Computed values

r2SCAN+rVV10 on rev-vdW-DF2 geometries predicts that an ordered monolayer of the phosphonic acid C11H25O4P (R-PO(OH)2 → RPO3H* + H*, R = 11-hydroxyundecyl, H* on a surface anion) on clean α-Al2O3(0001) surface (2.56 molecules per nm², 1 per cell) (remark: this kind of calculation missed its lab check; such changes were mostly too negative; protons moved, so the layer isn't quite the equation's product; includes a rearrangement of the surface) has a Φ_coated − Φ_uncoated (step in E_vac at zero band bending) of -0.71 eV.
r2SCAN+rVV10 on rev-vdW-DF2 geometries gives an ordered monolayer of the alcohol C18H38O (R-OH → RO* + ½ H2, R = octadecyl) on bare Cu(111) (4.55 molecules per nm², 1 per cell) (remark: this kind of calculation missed its lab check; such changes were mostly too negative) a coating-induced work function change of -1.67 eV.
BEEF-vdW on rev-vdW-DF2 geometries gives an ordered monolayer of the thiol C10H5F17S (R-SH → RS* + H*, R = 1H,1H,2H,2H-perfluorodecyl, H* on a surface anion) on pristine Cu2O(111) (3.23 molecules per nm², 1 per cell) (remark: this kind of calculation missed its lab check; such changes were mostly too negative; a non-stoichiometric surface may be more stable; includes a rearrangement of the surface) a Φ_coated − Φ_uncoated (step in E_vac at zero band bending) of -0.43 eV.
optB88-vdW on rev-vdW-DF2 geometries gives an ordered monolayer of the carboxylic acid C7H6O2 (R-COOH → RCOO* + ½ H2, R = phenyl) on (110) face of bare molybdenum (4.77 molecules per nm², 2 per cell) (remark: this kind of calculation missed its lab check; such changes were mostly too negative; noisy by about 0.05 eV; a carboxylate has bent over, and binds through its carbon too) a coating-induced work function change of -1.34 eV.
r2SCAN+rVV10 on rev-vdW-DF2 geometries predicts that an ordered monolayer of the phosphonic acid C4H11O3P (R-PO(OH)2 → RPO3H* + H*, R = butyl, H* on a surface anion) on pristine (-111) facet of monoclinic-phase HfO2 (4.58 molecules per nm², 2 per cell) (remark: this kind of calculation missed its lab check; such changes were mostly too negative; a proton has passed between the heads, so the equation gives their average form) has a Φ_coated − Φ_uncoated (step in E_vac at zero band bending) of -1.39 eV.
rev-vdW-DF2 gives an ordered monolayer of the thiol C10H5F17S (R-SH → RS* + H*, R = 1H,1H,2H,2H-perfluorodecyl, H* on a surface anion) on bare anatase TiO2(101) (3.45 molecules per nm², 2 per cell) (remark: this kind of calculation missed its lab check; such changes were mostly too negative; protons moved, so the layer isn't quite the equation's product) a Φ_coated − Φ_uncoated (step in E_vac at zero band bending) of 0.25 eV.
r2SCAN+rVV10 on rev-vdW-DF2 geometries gives an ordered monolayer of the thiol C11H24S (R-SH → RS* + ½ H2, R = undecyl) on (110) face of bare tungsten (4.72 molecules per nm², 1 per cell) (remark: this kind of calculation missed its lab check; such changes were mostly too negative) a coating-induced work function change of -2.17 eV.
rev-vdW-DF2 gives an ordered monolayer of the alkyne C20H38 (R-C≡CH → RCC* + ½ H2, R = octadecyl) on (0001) face of bare ruthenium (5.29 molecules per nm², 1 per cell) (remark: this kind of calculation missed its lab check; such changes were mostly too negative) a coating-induced work function change of -1.53 eV.
BEEF-vdW on rev-vdW-DF2 geometries gives an ordered monolayer of the thiol C2H6S (R-SH → RS* + ½ H2, R = ethyl) on bare TiN(100) (4.48 molecules per nm², 2 per cell) (remark: this kind of calculation missed its lab check; such changes were mostly too negative) a coating-induced work function change of 1.05 eV.